Compound & Symmetry & Functional & Remark & Result \\
\hline
MgFeIr2 & Fm-3m & rVV10 & - & elastic stiffness constant C12 148.4 GPa; elastic stiffness constant C44 118.4 GPa; maximum atom-resolved spin moment 3.151 Bohr magnetons; magnetocrystalline anisotropy energy (positive for an easy axis) 0.000 meV atom⁻¹; magnetocrystalline anisotropy energy density (positive for an easy axis) 0.000 MJ/m³; orbital magnetic moment of the most magnetic element 0.132 Bohr magnetons \\
VMn2Zn & P4/mmm & DFT-r2SCAN & doubtful & elastic stiffness constant C12 64.56 GPa; elastic stiffness constant C13 48.80 GPa; elastic stiffness constant C33 124.8 GPa; elastic stiffness constant C44 91.14 GPa; maximum atom-resolved spin moment 3.501 Bohr magnetons; ν_H 0.171 \\
MnIrCoAl & F-43m & DFT-PBEsol & - & elastic stiffness constant C12 189.2 GPa; elastic stiffness constant C44 151.8 GPa; maximum atom-resolved spin moment 2.894 Bohr magnetons; ν_H 0.300; isotropic aggregate V_P 5.787 km/s; polycrystalline transverse sound velocity 3.092 km/s \\
FeRhNi2 & I4/mmm & DFT-r2SCAN & - & elastic stiffness constant C12 205.1 GPa; elastic stiffness constant C13 166.2 GPa; elastic stiffness constant C33 322.1 GPa; elastic stiffness constant C44 130.6 GPa; maximum atom-resolved spin moment 3.240 Bohr magnetons; ν_H 0.307 \\
L12 Co3Pd & - & DFT-PBEsol & - & elastic stiffness constant C12 171.5 GPa; elastic stiffness constant C44 150.4 GPa; maximum atom-resolved spin moment 1.757 Bohr magnetons; ν_H 0.284; isotropic aggregate V_P 5.982 km/s; polycrystalline transverse sound velocity 3.284 km/s \\
TiAu2Cu & P4/mmm & DFT-PBEsol & - & elastic stiffness constant C12 144.7 GPa; elastic stiffness constant C13 164.2 GPa; elastic stiffness constant C33 179.8 GPa; elastic stiffness constant C44 93.69 GPa; maximum atom-resolved spin moment 0.505 Bohr magnetons; ν_H 0.401 \\
ScFeIrRh & F-43m & DFT-PBEsol & - & elastic stiffness constant C12 165.2 GPa; elastic stiffness constant C44 96.39 GPa; maximum atom-resolved spin moment 3.195 Bohr magnetons; ν_H 0.335; isotropic aggregate V_P 5.119 km/s; polycrystalline transverse sound velocity 2.550 km/s \\
Ru2CoNi & P-6m2 & DFT-PBEsol & - & elastic stiffness constant C12 213.4 GPa; elastic stiffness constant C13 174.7 GPa; elastic stiffness constant C33 511.6 GPa; elastic stiffness constant C44 110.9 GPa; maximum atom-resolved spin moment 0.963 Bohr magnetons; ν_H 0.305 \\
Co2AgCu & R3m & DFT-PBEsol & - & elastic stiffness constant C12 133.9 GPa; elastic stiffness constant C13 100.7 GPa; elastic stiffness constant C33 288.2 GPa; elastic stiffness constant C44 49.66 GPa; maximum atom-resolved spin moment 1.697 Bohr magnetons; ν_H 0.328 \\
VMnFeGa & F-43m & DFT-PBEsol & - & elastic stiffness constant C12 176.3 GPa; elastic stiffness constant C44 143.8 GPa; maximum atom-resolved spin moment 0.806 Bohr magnetons; ν_H 0.285; isotropic aggregate V_P 6.848 km/s; polycrystalline transverse sound velocity 3.757 km/s \\
FeCoPt & P-6m2 & DFT-PBEsol & - & elastic stiffness constant C12 155.7 GPa; elastic stiffness constant C13 123.8 GPa; elastic stiffness constant C33 478.8 GPa; elastic stiffness constant C44 67.40 GPa; maximum atom-resolved spin moment 2.686 Bohr magnetons; ν_H 0.306 \\